Computed values

* CaMgCd₂S₄ (Pc): r2SCAN+rVV10 bulk modulus 56 GPa
* La₆Ir₃O (Cmc2₁): r²SCAN net moment 0.0 μB per atom
* TaW2Co2NiB3 (Amm2): r²SCAN largest atomic moment 0.85 μB, magnetisation 0.00 T, size of the spin polarisation at Fermi level 0.00 %, lead of parallel spins over the best other order -10 meV per magnetic atom
* ordered In₀.₇₅Al₀.₂₅N (Pmn2₁): r²SCAN energy of formation -0.5 eV per atom
* ZnGaAlGeN₄ (I4̄), beryllium substituting for aluminum: derived from HSE06, and from the study of a defect (r2SCAN, against HSE06's band edges, with one trapped carrier's self-interaction removed) distance of the dopant's acceptor level from the nearer band edge 0.64 eV
* V₄Si₄SbAs₃ (P4mm): revTPSS net moment 0.0 μB per atom
* Ca3LaFe8As8 (C2/m): r²SCAN shear modulus 27 GPa, Young's modulus 72 GPa
* Re₄MnC₃ (P6̄m2): r²SCAN energy of formation 0.0 eV per atom
* GdMgAlO₄ (Pmc2₁): r²SCAN density 6.26 g/cm³, energy above competing phases 134 meV/atom, cohesive energy 6.23 eV/atom
* scheelite LuVO₄: r2SCAN, with faces that a learned potential relaxed and DFT didn't formation energy of a 5 nm particle, from slabs that a learned potential relaxed and DFT didn't -3.128 eV per atom
* LaBiSe₄ (P4/nmm): r2SCAN+D4 volume 25 Å³ per atom
* LaCoN₂ (P4/nmm): r²SCAN shear modulus 56 GPa, Young's modulus 149 GPa